Calculated properties

Task: estimate the r2SCAN+rVV10 result for a mercury-for-aluminum substitution (Hg_Al) (site 8 of 15) in orthorhombic Al13Co4 (space group Pnnm, no. 58) (substitution level 1/78).
Answer: electronic DOS in a window of about ±0.4 eV centered on the Fermi energy 0.290 states/eV per atom

Task: estimate the r2SCAN+D3(BJ) result for a sheet of Hf2Ti2SnS10 (space group C2/m) (2 layers).
Answer: ionisation energy 6.62 eV

Q: What does DFT-LDA give for a tin-for-gallium substitution (Sn_Ga) in rhombohedral GaIn3TeSe3 (space group R3m, no. 160) (substitution level 1/4) (remark: doubtful: the moment doesn't fit the electron count, so bands are partly filled on this k-mesh)?
A: The total spin moment per cell is 0.674 μ_B and the maximum site-projected spin moment is 0.171 μ_B.

Task: estimate the HSE06 hybrid DFT result for a bismuth-for-selenium substitution (Bi_Se) in monoclinic AgMgSe2O6 (space group C2/m, no. 12) (substitution level 1/6) (remark: doubtful: the cell isn't fully relaxed).
Answer: energy of substitution 0.84 eV

Task: estimate the r2SCAN meta-GGA result for the neutral arsenic vacancy (V_As) (site 4 of 4) in orthorhombic Ga3In5P3As5 (space group Pmm2, no. 25) (32-atom host supercell, chemical potentials taken from the elemental phases).
Answer: formation energy E_f 2.90 eV

Task: estimate the r2SCAN meta-GGA result for a neutral Pd vacancy (next to 4 Pd and 8 Zn) in TiPd3Zn2 (space group P4/mmm) (24-atom cell).
Answer: electronic DOS in a window of about ±0.4 eV centered on the Fermi energy 0.450 states/eV per atom, electron spin polarization in an energy window around E_F 17.75 %, total spin moment per cell 3.04 μ_B and maximum site-projected spin moment 0.666 μ_B

Q: What does HSEsol give for neutral scandium on the gallium site (Sc_Ga) in tetragonal Ga2CuSc2 (space group P4/mbm, no. 127) (30-atom simulation cell)?
A: The electronic DOS in a window of about ±0.4 eV centered on the Fermi energy is 0.452 states/eV per atom.

Q: What does vdW-DF2 give for a (001) slab of tetragonal Cu8Fe (space group I4/mmm, no. 139) (7.1 Å thin film) (remark: not the ground state)?
A: The vacuum work function is 4.85 eV.

Task: estimate the HSE06 hybrid DFT result for Au substituting for Ir in TiIrSi (space group Pnma) (1 in 8).
Answer: energy of substitution 1.95 eV

Q: What does HSE06 hybrid DFT give for L10 IrNb?
A: The electronic DOS in a window of about ±0.4 eV centered on the Fermi energy is 0.691 states/eV per atom.

Task: estimate the DFT-LDA result for the (001) surface of YIrGa (space group Pnma) (15.4 Å film).
Answer: vacuum work function 2.71 eV

Task: estimate the HSE06+D3(BJ) result for 1T-HfTe2 (space group P-3m1, no. 164).
Answer: theoretical energy band gap 0.00 eV

Q: What does GGA-PBEsol give for a (100) slab of tetragonal PtIrYSi2 (space group P4/nmm, no. 129) (6.1 Å thin film)?
A: The electronic DOS in a window of about ±0.2 eV centered on the Fermi energy is 0.832 states/eV per atom.

Q: What does r2SCAN+D3(BJ) give for a freestanding sheet of monoclinic Bi2SSeI2 (space group Pm, no. 6) (1L) (remark: doubtful)?
A: The conduction band minimum below the vacuum level is 4.33 eV.

Task: estimate the r2SCAN meta-GGA result for neutral gadolinium on the strontium site (Gd_Sr) in Ruddlesden-Popper Al2Gd2SrO7 (48-atom simulation cell).
Answer: theoretical widest band gap in the vicinity of the Fermi level 3.595 eV and theoretical E_gap (HOMO-LUMO) 0.000 eV

Task: estimate the DFT-LDA result for a ruthenium-for-iron substitution (Ru_Fe) in tetragonal Ni6RhFe (space group P4/mmm, no. 123) (substitution level 1/4).
Answer: electronic DOS in a window of about ±0.4 eV centered on the Fermi energy 1.571 states/eV per atom, electron spin polarization in an energy window around E_F -26.19 %, total spin moment per cell 22.48 μ_B and maximum site-projected spin moment 2.736 μ_B